DFT results

1. silicon (Fd-3m, #227), undissociated screw dislocation with interstitial Ag at its core,, Burgers vector 1/2⟨110⟩, line along ⟨110⟩, core structure: glide set, reconstructed with a double period, one defect per 15.4 Å of line: r²SCAN nearest-neighbor distance of Ag in bulk, q = +1 2.50 Å, Löwdin charge of Ag in the bulk, charge state +1 0.88 e
2. Ta (Im-3m), Ag on Ta's site at the 1/2⟨111⟩ 71° mixed dislocation, Burgers vector 1/2⟨111⟩, line along ⟨111⟩, glide plane (110), one defect per 8.5 Å of line: PBEsol nearest-neighbor distance of Ag in the bulk 2.87 Å, Löwdin charge of Ag in the bulk 0.66 e